Calculated properties

Al<sub>2</sub>PSb [P-4m2], uniaxial [100] strain of +1% by PBEsol on HSE06 bands + SOC -> electron mobility μ<sub>e</sub> in the loading direction at T = 300 K 878.9 cm² V⁻¹ s⁻¹